theta-aluminium oxide [C2/m], (001) surface, 22.0 Å thick layer by r2SCAN → electron affinity (EA) 3.14 eV [lab value: Al2O3 (phase not stated): electron affinity = 1.92 eV]
As3GaIn2 [Imm2], (100) surface, 6.4 Å thick layer by PBEsol → electron affinity (EA) 4.43 eV
zinc(II) oxide [P4_2/mnm], (100) surface, 5.5 Å thick layer by PBEsol → electron affinity (EA) 4.03 eV [lab value: ZnO (P63mc): electron affinity = 4.3 eV]
wurtzite BeO [P63mc], (10-10) surface, 4.7 Å film by PBEsol → electron affinity (EA) 1.47 eV [lab value: BeO (P63mc): electron affinity = 1.5 eV]
zinc-blende AlAs [F-43m], (110) surface, 6.1 Å film by PBEsol → electron affinity (EA) 5.20 eV [lab value: AlAs (F-43m): electron affinity = 3.5 eV (300 K)]
wurtzite InP [P63mc], (10-10) surface, 14.6 Å film by PBE → electron affinity (EA) 4.31 eV [lab value: InP (zinc blende, F-43m): electron affinity = 4.38 eV (300 K)]
GaInP2 [P3m1], (11-20) surface, 4.0 Å thick layer by HSE06@PBE → electron affinity (EA) 3.53 eV
cuprous sulfate [Fddd], two-dimensional crystal, layer count 2 by rVV10 → electron affinity (EA) 3.90 eV
ZrO2 [Pca21], (100) surface, 8.0 Å film by PBEsol → electron affinity (EA) 3.64 eV [lab value: ZrO2 (phase not stated): electron affinity = 2.5 eV]
chromium silicon tritelluride [R-3], two-dimensional crystal, layer count 2 by PBE → electron affinity (EA) 4.45 eV
ferroelectric orthorhombic hafnium dioxide, (010) surface, 5.1 Å thick layer by LDA → electron affinity (EA) 4.20 eV [lab value: HfO2 (phase not stated): electron affinity = 2.7 eV]
2H-SnS2 [P-3m1], sheet, 1 layer by LDA → electron affinity (EA) 5.38 eV [lab value: SnS2 (P-3m1): electron affinity = 4.16 eV (single crystal, 300 K, slight surface contamination, possible band bending, XPS and IPES)]
corundum-type gallia, (0001) surface, 6.7 Å thick layer by HSE06@PBE → electron affinity (EA) 3.63 eV [lab value: Ga2O3 (C2/m): electron affinity = 4 eV (approximate)]
In5P4Sb [R3m], (11-20) surface, 4.2 Å thick layer by vdW-DF-cx → electron affinity (EA) 3.45 eV
NbO8Sc2Ta [Immm], (001) surface, 6.8 Å thick layer by r2SCAN → electron affinity (EA) 3.87 eV
Mg2Pb [Fm-3m], (111) surface, 4.0 Å film by r2SCAN → electron affinity (EA) 3.29 eV